WC predicts that Pt6 Sb1 Ta1 (space group No. 123) (remark: doubtful: it includes the strain energy of another functional's geometry) has an E_form of -0.39 eV atom⁻¹.
LDA gives Mg1 O7 Si2 Sn1 (space group No. 5) (remark: doubtful: it includes the strain energy of another functional's geometry) an E_form of -2.84 eV atom⁻¹.
r2SCAN+SOC predicts that LuGa2 (space group P6/mmm) has an E_form of -0.63 eV atom⁻¹.
PBEsol gives BaPt3Cu2 (space group P6/mmm) an E_form of -0.46 eV atom⁻¹.
MACE-MPA-0 (machine-learned potential) predicts that Ca2SnBiO6 (space group R3) has an E_form of -2.18 eV atom⁻¹.
PET-OMat-S (machine-learned potential) predicts that Pb8S3Se4Te (space group P4/mmm) has an E_form of -0.52 eV atom⁻¹.
LDA predicts that RuPd2NiSi4 (space group Pm) (remark: doubtful: it includes the strain energy of another functional's geometry) has an E_form of -0.62 eV atom⁻¹.
SevenNet-0 (machine-learned potential) predicts that Mg1 Pd4 Ti1 (space group No. 65) (remark: doubtful: it relaxed to a cell whose proportions differ from the given one's by over 8%) has an E_form of -0.63 eV atom⁻¹.
r2SCAN predicts that Mg1 Zr7 (space group No. 71) has an E_form of 0.02 eV atom⁻¹.
MS-PBEl predicts that CrMnO2F2 (space group Cmmm) (remark: doubtful: it includes the strain energy of another functional's geometry) has an E_form of -2.16 eV atom⁻¹.
RPA@r2SCAN predicts that CuSnSb (space group I4mm) has an E_form of 0.16 eV atom⁻¹.
PBEsol gives Al1 Au1 S2 (space group No. 122) an E_form of -0.61 eV atom⁻¹.
PET-OMat-S (machine-learned potential) gives Rb2NiH4 (space group I4/mmm) an E_form of -0.18 eV atom⁻¹.
PBEsol predicts that Al1 As1 P1 Sb1 (space group No. 109) has an E_form of -0.07 eV atom⁻¹.
rMS-RPBEl predicts that Pd2 W3 (space group No. 139) has an E_form of 0.09 eV atom⁻¹.
r2SCAN gives Y4In2O (space group P21/m) an E_form of -1.34 eV atom⁻¹.
SevenNet-l3i5 (machine-learned potential) predicts that Pd3 Se2 (space group No. 155) has an E_form of -0.27 eV atom⁻¹.
PET-OMat-S (machine-learned potential) predicts that chromium diphosphide (space group No. 194) has an E_form of -0.34 eV atom⁻¹.
revTPSS predicts that C1 N2 Nb3 W1 (space group No. 44) (remark: doubtful: it includes the strain energy of another functional's geometry) has an E_form of -0.75 eV atom⁻¹.
r2SCAN+rVV10 gives Hf4 Se8 Te2 Zr1 (space group No. 156) an E_form of -1.44 eV atom⁻¹.
SG4 gives Ru3 Si3 W1 Zr2 (space group No. 38) an E_form of -0.79 eV atom⁻¹.
HSE06 gives Ti4Zr4CN (space group C2/m) (remark: doubtful: it includes the strain energy of another functional's geometry) an E_form of -0.57 eV atom⁻¹.
N12 predicts that Pb7 Se4 Sn1 Te4 (space group No. 6) (remark: doubtful: it includes the strain energy of another functional's geometry) has an E_form of -0.38 eV atom⁻¹.
revTPSS predicts that Al6 In1 Sb7 (space group No. 146) (remark: doubtful: it includes the strain energy of another functional's geometry) has an E_form of -0.08 eV atom⁻¹.